DFT results

rock-salt VC [Fm-3m], neutral H interstitial, 32-atom cell by rev-vdW-DF2 => DOS near E$_F$ (about ±0.4 eV) 0.509 states/eV per atom
B1 LaSe, substitutional I on the Se site, 1 in 16 by DFT (PBE) => DOS near E$_F$ (about ±0.4 eV) 0.643 states/eV per atom
trigonal Bi$_2$Se [P$\bar{3}$m1], substitutional Te on the Se site (6-fold site), 1 in 12 by DFT-LDA => DOS near E$_F$ (about ±0.4 eV) 0.561 states/eV per atom
trigonal GaAl$_2$ [P$\bar{3}$m1], substitutional Zn on the Ga site, 1 in 9 by DFT (PBEsol) (remark: doubtful) => DOS near E$_F$ (about ±0.4 eV) 0.338 states/eV per atom
rock-salt LaTe [Fm-3m], Sc substituting for La, 1 in 16 by DFT (PBEsol) => DOS near E$_F$ (about ±0.4 eV) 0.736 states/eV per atom
SnGe [Fmmm], under +3% of biaxial strain in the (001) plane by DFT-LDA => DOS near E$_F$ (about ±0.4 eV) 0.479 states/eV per atom
ZrTiN2 [P-6m2], neutral Ti vacancy, 36-atom cell by DFT (PBEsol) => DOS near E$_F$ (about ±0.4 eV) 0.310 states/eV per atom
PtSSe, As substituting for S in a sheet, 25% As by optB88-vdW => DOS near E$_F$ (about ±0.4 eV) 0.428 states/eV per atom
rhombohedral ordered Sn$_{0.1}$Ge$_{0.9}$ [R3m], substitutional Al on the Sn site, 1 in 4 by DFT (PBEsol) => DOS near E$_F$ (about ±0.4 eV) 0.089 states/eV per atom
trigonal TaW$_3$S$_6$Te$_2$ [P3m1], substitutional Sb on the Te site (next to 3 W), 25% Sb by vdW-DF (remark: doubtful) => DOS near E$_F$ (about ±0.4 eV) 0.314 states/eV per atom
hexagonal WSnSe$_4$ [P$\bar{6}$m2] by rev-vdW-DF2 (remark: doubtful: the average over energy may be far from the value at the Fermi level itself, and can even change the other way) => DOS near E$_F$ (about ±0.4 eV) 0.293 states/eV per atom
monoclinic Hf$_2$ZrTi$_2$N$_5$ [C2/m], neutral N monovacancy (next to 3 Hf, 2 Ti and 1 Zr), 30-atom cell by DFT (PBEsol) => DOS near E$_F$ (about ±0.4 eV) 0.403 states/eV per atom
cubic K$_2$CrF$_6$ [Fm$\bar{3}$m] by DFT (PBE) (remark: doubtful) => DOS near E$_F$ (about ±0.4 eV) 0.423 states/eV per atom, spin polarisation near the Fermi level 100 %
delta-AuSn [P6$_3$/mmc] by DFT-LDA => DOS near E$_F$ (about ±0.4 eV) 0.333 states/eV per atom
WC-type NbN, substitutional Ta on the Nb site, 1 in 18 by DFT (PBEsol) => DOS near E$_F$ (about ±0.4 eV) 0.154 states/eV per atom
orthorhombic ordered PtSi$_{0.5}$Ge$_{0.5}$ [Pmc2$_1$] by r2SCAN meta-GGA => DOS near E$_F$ (about ±0.4 eV) 0.230 states/eV per atom